formula	symmetry	system	functional	result
thortveitite-type Cd2V2O7	-	-	r2SCANh	static εr 12
Ni3GeS	Pmc21	-	r2SCAN+rVV10	density ρ 6.99 g/cc; ΔE vs. competing phases 48 meV per atom; cohesive energy Ec 4.70 eV/atom; electronic DOS g(EF) 0.48 per eV per atom
SbAsTe3	C2/m	temperature: 900, bands: hse06, carriers: holes, doping: 19	strained cells' stresses (r2SCAN+rVV10)	longitudinal modulus M passed to AMSET 48 GPa
HfSnSe3	Pnma	-	r2SCAN+rVV10	shear elastic modulus 18 GPa; tensile modulus 44 GPa